{"compound": "tetragonal AgCuTh2N2Te2", "space_group": "#115", "method": "r²SCAN", "remark": "with spin-orbit coupling", "signed distance to the hull of all other phases (positive above) [meV/atom]": 31}
{"compound": "CaNdNi6", "space_group": "R3m", "method": "r²SCAN", "signed distance to the hull of all other phases (positive above) [meV/atom]": 6, "DOS at E_F [per eV per atom]": 0.75}